Simulation summary

r2SCAN+rVV10 gives triclinic C₁₆H₁₄Cu₂I₂S₂ [P1̄] an elastic constant (C24) of 2.0 GPa, an elastic constant (C25) of 1.2 GPa, an elastic constant (C26) of -4.4 GPa, an elastic constant (C34) of -2.1 GPa, an elastic constant (C35) of -2.9 GPa and an elastic constant (C36) of 3.3 GPa. r2SCAN+rVV10 gives C6H8FeN8O2S2 [C2/c] an elastic constant (C44) of 8.9 GPa, an elastic constant (C55) of 11.7 GPa, an elastic constant (C66) of 16.5 GPa, an elastic constant (C15) of 3.0 GPa, an elastic constant (C25) of -0.4 GPa and an elastic constant (C35) of 3.5 GPa.